Simulation summary

Q: What does PBEsol on HSE06 geometries give for Si-site B adjacent to Si-site B in 4H-SiC (4H polytype, charge -1, spin 1/2, on the hexagonal site of Si and the hexagonal site of Si, about C1 symmetry, nucleus: C with 1 B at 1.66 Å and 3 Si at 1.89 to 1.92 Å, 3.17 Å from the atom with the most spin)?
A: The isotropic ¹³C hyperfine coupling constant is 7.12 MHz, the dipolar ¹³C hyperfine coupling constant T (A∥ = a_iso + 2T) is 3.27 MHz and the net unpaired spin inside the atomic Voronoi polyhedron is 0.030 electrons.

Task: estimate the DD-PBE0 on HSE06 geometries result for a divacancy (V2) in cubic diamond (C) (charge +1, spin 1/2, about Cs symmetry, nucleus: C with 4 C at 1.54 to 1.56 Å, 2.43 Å from the atom with the most spin, mean of 2 alike, the lower in isotropic coupling's size of 2 such) (remark: may be spin-contaminated).
Answer: isotropic ¹³C hyperfine coupling constant 18.7 MHz, dipolar ¹³C hyperfine coupling constant T (A∥ = a_iso + 2T) 2.66 MHz and net unpaired spin inside the atomic Voronoi polyhedron 0.021 electrons